Computed values

Zr2Hf3O10 (R-3m) (+4.5% biaxial strain in the (10-10) plane) was studied in DFT (PBEsol), where its hole effective mass (harmonic mean over directions) equals 0.711 m_0, its total energy per atom referenced to zero strain equals 43.54 meV atom⁻¹ and its mean in-plane stress (negative in compression) equals 14.09 GPa.

GeSi5N8 (Pm) (+2% uniaxial strain along [010], other dimensions held) was studied in r2SCAN meta-GGA, where its hole effective mass (harmonic mean over directions) equals 1.031 m_0, its total energy per atom referenced to zero strain equals 7.257 meV atom⁻¹ and its axial stress under uniaxial loading (tensile positive) equals 10.64 GPa.

Within DFT (PBEsol), Mg2GeSiO6 (R3) is found to have a hole effective mass (harmonic mean over directions) of 2.250 m_0.

Within DFT (PBE), IrCoSc2O6 (C2/m) (remark: doubtful) is found to have a hole effective mass (harmonic mean over directions) of 2.255 m_0.

Within DFT (PBE), CaSrO2 (R-3m) (+2.4% uniaxial strain along [0001], other dimensions held) is found to have a hole effective mass (harmonic mean over directions) of 0.862 m_0, a total energy per atom referenced to zero strain of 5.077 meV atom⁻¹ and an axial stress under uniaxial loading (tensile positive) of 4.269 GPa.

Within DFT (PBE), SrGe6N8 (Imm2) (on the lattice of SrSi6N8) is found to have a hole effective mass (harmonic mean over directions) of 1.188 m_0.

sodium orthogermanate (P-1) was studied in DFT (PBEsol) (remark: doubtful), where its hole effective mass (harmonic mean over directions) equals 6.010 m_0.

Ge2CO6 (C222) (on the lattice of Si2CO6) was studied in PW91 (remark: doubtful), where its hole effective mass (harmonic mean over directions) equals 2.860 m_0.

Within DFT (PBE), TmVO4 (I41/amd) (+2% uniaxial strain along [110]) (remark: doubtful: the gap is so narrow that the bands may be inverted) is found to have a hole effective mass (harmonic mean over directions) of 7.241 m_0.

Within r2SCAN meta-GGA, a nanosheet of InAl5Te3Se3 (+2% biaxial strain in its plane) is found to have a hole effective mass (harmonic mean over directions) of 2.304 m_0, a total energy per atom referenced to zero strain of 6.931 meV atom⁻¹ and an average in-plane stress (tensile positive) of 1.581 N/m.

trisodium phosphate (I-42m) was studied in RPBE+U (remark: doubtful), where its hole effective mass (harmonic mean over directions) equals 7.206 m_0.

Within DFT (PBEsol), Ga5AlN6 (P3m1) (-1.5% biaxial strain in the (0001) plane) is found to have a hole effective mass (harmonic mean over directions) of 0.529 m_0, a total energy per atom referenced to zero strain of 7.014 meV atom⁻¹ and a mean in-plane stress (negative in compression) of -6.853 GPa.

Al6GaPAs6 (Cm) was studied in rSCAN, where its hole effective mass (harmonic mean over directions) equals 0.263 m_0.

NbAg3S4 (P-43m) was studied in DFT (PBEsol), where its hole effective mass (harmonic mean over directions) equals 0.708 m_0, its G_H equals 14.64 GPa, its Young's modulus E in the Hill approximation equals 37.74 GPa, its elastic stiffness c11 equals 66.32 GPa and its elastic stiffness c12 equals 11.54 GPa.

Sc2AsPO8 (I-4m2) (-0.75% biaxial strain in the (001) plane) was studied in DFT (PBEsol), where its hole effective mass (harmonic mean over directions) equals 2.826 m_0, its total energy per atom referenced to zero strain equals 1.115 meV atom⁻¹ and its mean in-plane stress (negative in compression) equals -1.948 GPa.

thallium gallium diselenide (I222) was studied in DFT (PBE) (remark: doubtful: the gap is so narrow that the bands may be inverted), where its hole effective mass (harmonic mean over directions) equals 0.533 m_0.

Mg4GeSiO8 (P3m1) (+0.8% uniaxial strain along [0001]) was studied in rev-vdW-DF2, where its hole effective mass (harmonic mean over directions) equals 2.833 m_0.

ZnMgSSe (P3m1) (-1.2% biaxial strain in the (0001) plane) was studied in GLLB-SC, where its hole effective mass (harmonic mean over directions) equals 0.402 m_0.

hexagonal lanthanum oxide (P-3m1) (-0.75% biaxial strain in the (10-10) plane) was studied in WC (remark: doubtful), where its hole effective mass (harmonic mean over directions) equals 1.441 m_0.

Within GLLB-SC, BeLiAs (P4/nmm) (+2% uniaxial strain along [100]) is found to have a hole effective mass (harmonic mean over directions) of 0.322 m_0.

Sn2CdGeO4 (Cm) was studied in GLLB-SC, where its hole effective mass (harmonic mean over directions) equals 1.558 m_0.

Within DFT (PBE), InSc3N4 (Cmmm) (+2.4% biaxial strain in the (001) plane) is found to have a hole effective mass (harmonic mean over directions) of 0.359 m_0, a total energy per atom referenced to zero strain of 16.79 meV atom⁻¹ and a mean in-plane stress (negative in compression) of 9.289 GPa.

Within DFT-LDA, Cs2Ge2Br3I3 (Cm) (-1.2% biaxial strain in the (001) plane) is found to have a hole effective mass (harmonic mean over directions) of 0.057 m_0.

lithium orthotantalate (Pmn2_1) (+1% uniaxial strain along [001]) was studied in DFT (PBEsol) (remark: doubtful), where its hole effective mass (harmonic mean over directions) equals 3.700 m_0.

Ge3Si3N8 (Pm) (+0.75% biaxial strain in the (001) plane) was studied in DFT (PBEsol), where its hole effective mass (harmonic mean over directions) equals 1.201 m_0 and its mean in-plane stress (negative in compression) equals 2.986 GPa.

Within rev-vdW-DF2, HgBaF4 (R-3m) (remark: doubtful) is found to have a hole effective mass (harmonic mean over directions) of 2.507 m_0.

Within r2SCAN+D3(BJ), Al3GaP2Sb2 (P-4m2) (+1% biaxial strain in the (001) plane) is found to have a hole effective mass (harmonic mean over directions) of 0.244 m_0, a total energy per atom referenced to zero strain of 1.658 meV atom⁻¹ and a mean in-plane stress (negative in compression) of 1.090 GPa.

Ti2PbSrO6 (P4/mmm) (-1% biaxial strain in the (001) plane) was studied in DFT-LDA, where its hole effective mass (harmonic mean over directions) equals 0.776 m_0, its total energy per atom referenced to zero strain equals 3.311 meV atom⁻¹ and its mean in-plane stress (negative in compression) equals -4.332 GPa.

Within r2SCAN meta-GGA, Li2AsPS6 (Cm) (+3% biaxial strain in the (100) plane) (remark: doubtful) is found to have a hole effective mass (harmonic mean over directions) of 1.099 m_0.

NbTaAg2O6 (R-3) was studied in mBJ (remark: doubtful), where its hole effective mass (harmonic mean over directions) equals 2.271 m_0.

Within WC, a nanosheet of SnGeSSe (+2% uniaxial strain along a shortest lattice vector) is found to have a hole effective mass (harmonic mean over directions) of 0.180 m_0.

BiGaLu2O6 (P-6m2) was studied in DFT-LDA, where its hole effective mass (harmonic mean over directions) equals 0.949 m_0.